First-principles data

Within r2SCAN, a Cu<sub>Mg</sub> center in InNi<sub>2</sub>Mg in P4/mmm, tetragonal (site fraction 1/8) is found to have a ΔE<sub>sub</sub> of 0.67 eV.

Within rVV10, Pd<sub>3</sub>Zr<sub>2</sub>Te<sub>10</sub> in P-1, triclinic is found to have an electronic density of states near the Fermi level (within about 0.4 eV) of 0.498 states/eV per atom.

ordered Ga<sub>0.875</sub>Al<sub>0.125</sub>As in P3m1, trigonal was studied in DD-PBE0, where its calculated widest DOS gap near the Fermi level E<sub>F</sub> equals 0.952 eV and its calculated occupied-unoccupied gap equals 0.952 eV.

Within vdW-DF, Bi<sub>4</sub>Sn<sub>4</sub>Rb<sub>3</sub>Cs in Cm, monoclinic (remark: doubtful: it includes the strain energy of another functional's geometry) is found to have a ΔE<sub>f</sub> of -0.38 eV atom⁻¹.

the (0001) CoIr<sub>4</sub> surface in R-3m, rhombohedral (10.8 Å thin film) was studied in PBEsol, where its workfunction equals 5.60 eV.

A (010) film of WSi2C3 (about 14 Å thick (on the ordered crystal's own axes)) was studied in HSE06, where its workfunction equals 5.29 eV.

Al<sub>4</sub>Rh<sub>3</sub> in C2/m, monoclinic was studied in PBEsol, where its cell volume per atom equals 14.6 Å³ per atom.

Within LDA, Fe<sub>2</sub>UB<sub>6</sub> in Immm, orthorhombic is found to have an electronic density of states near the Fermi level (within about 0.4 eV) of 0.805 states/eV per atom, a spin polarisation in the vicinity of the Fermi level of 4.69 % and a maximum site-projected spin moment of 0.250 μ_B.

the (10-11) Cd<sub>2</sub>Th surface in P6/mmm, hexagonal (10.6 Å thin film) was studied in r²SCAN+SOC (remark: doubtful), where its electronic density of states near the Fermi level (within about 0.2 eV) equals 0.710 states/eV per atom.

La2TaN3O in Immm was studied in HISS, where its calculated smallest direct gap equals 1.789 eV and its harmonic mean of the directional hole effective masses equals 0.398 m₀.

An In<sub>Cd</sub> center (site 3 of 3) in Zn<sub>3</sub>Cd<sub>3</sub>SSe<sub>5</sub> in P3m1, trigonal (site fraction 1/9) was studied in r2SCAN, where its ΔE<sub>sub</sub> equals 1.13 eV.

Within r2SCAN, a Sn<sub>Ir</sub> center in CuAu-type IrNb (site fraction 1/16) is found to have a cell parameter a of 2.859 Å, a c lattice constant of 3.920 Å, a mean distance between the dopant and its 12 nearest neighbours of 2.910 Å and a ΔV<sub>atom</sub>/V<sub>atom</sub> of 1.169 %.

A Va<sub>Mo</sub>[0] center in Mo<sub>3</sub>Ti<sub>3</sub>Ge<sub>2</sub>Si in P31m, trigonal (27-atom supercell, referenced to the pure elements) was studied in LDA (remark: doubtful: it includes the strain energy of another functional's geometry), where its formation energy E<sub>f</sub> equals 1.78 eV.

the (10-10) GaCuU surface in P6<sub>3</sub>/mmc, hexagonal (4.0 Å thin film) was studied in HSE06 (remark: doubtful), where its workfunction equals 4.47 eV.

Within r2SCAN, K substituting for Rb in Cs4RbCuO2Se in P4/mmm (1 in 4) is found to have a cell parameter a of 5.909 Å, a c lattice constant of 9.018 Å, a mean distance between the dopant and its 2 nearest neighbours of 2.626 Å and a ΔV<sub>atom</sub>/V<sub>atom</sub> of -0.508 %.

A P<sub>As</sub> center in Sc<sub>3</sub>AsS<sub>2</sub> in P-3m1, trigonal (site fraction 1/4) was studied in PBEsol+SOC, where its ΔE<sub>sub</sub> equals -0.41 eV.

An In<sub>Sc</sub>[0] center in AlInSc in P-6m2, hexagonal (36-atom supercell, referenced to the pure elements) was studied in HSE06 (remark: doubtful: it includes the strain energy of another functional's geometry), where its formation energy E<sub>f</sub> equals 2.12 eV.

Ca2MgMoO6 in Fm-3m was studied in r2SCAN, where its cell volume per atom equals 11.7 Å³ per atom.

Within PBEsol, Zn<sub>2</sub>AuPt<sub>3</sub> in P4/mmm, tetragonal is found to have an elastic stiffness constant C<sub>33</sub> of 229.4 GPa, an elastic stiffness constant C<sub>44</sub> of 79.75 GPa, a Poisson's ratio from the Hill-averaged bulk and shear moduli of 0.377, an isotropic aggregate V<sub>P</sub> of 4.066 km/s, an aggregate shear-wave velocity V<sub>S</sub> of 1.809 km/s and a Θ<sub>D</sub> (elastic) of 248.5 K.

Within LDA, ZnIr<sub>3</sub>Fe<sub>2</sub> in P4/mmm, tetragonal is found to have a magnetic moment per atom of 0.56 μB/atom.

Within AM05, a C<sub>i</sub>[0] center in Hf<sub>4</sub>BC<sub>3</sub> in Pm-3m, cubic (32-atom host supercell) is found to have an electronic density of states near the Fermi level (within about 0.4 eV) of 0.217 states/eV per atom.

The (100) surface of Ta2NbO6 in P42/mnm (9.9 Å film) was studied in r2SCAN, where its calculated smallest direct gap equals 0.389 eV.

Ga<sub>6</sub>ZnCa<sub>2</sub> in C2/m, monoclinic was studied in PBEsol, where its K<sub>0</sub> equals 56 GPa.

Within r2SCAN, Rh<sub>4</sub>Ru in I4/m, tetragonal is found to have a calculated band gap of 0.00 eV.

the (11-20) ordered MnAs<sub>0.5</sub>Sb<sub>0.5</sub> surface in P-6m2, hexagonal (3.7 Å thin film) was studied in HISS, where its workfunction equals 4.95 eV.

Within r2SCAN, the (100) AlIr<sub>2</sub>HfSr surface in I-4m2, tetragonal (12.7 Å thin film) is found to have a calculated band gap of 0.00 eV.

HgAg<sub>2</sub>GeSSe<sub>3</sub> in Cm, monoclinic was studied in r2SCAN (remark: doubtful: the gap is so narrow that the bands may be inverted), where its electron effective mass equals 0.06 m₀.

Within HSE06, a neutral Sc interstitial in Sc5GeSe5 in P-1 (33-atom cell) is found to have an electronic density of states near the Fermi level (within about 0.4 eV) of 0.285 states/eV per atom.

Within SevenNet-0 (machine-learned potential), Y<sub>4</sub>Ge<sub>2</sub>N in I4/mmm, tetragonal is found to have a cell volume per atom of 22.8 Å³ per atom.

A Va<sub>O</sub>[0] center (site 2 of 3) in lead metastannate in C2/c, monoclinic (40-atom supercell, referenced to the pure elements) was studied in PBEsol, where its formation energy E<sub>f</sub> equals 3.32 eV.

Within r2SCAN, the (10-10) ZnTi<sub>3</sub>N surface in P6<sub>3</sub>/mmc, hexagonal (4.9 Å thin film) is found to have a γ<sub>surf</sub> of 2.12 J/m².

the (101) ThAsS surface in P4/nmm, tetragonal (14.3 Å thin film) was studied in SG4, where its electronic density of states near the Fermi level (within about 0.2 eV) equals 0.372 states/eV per atom.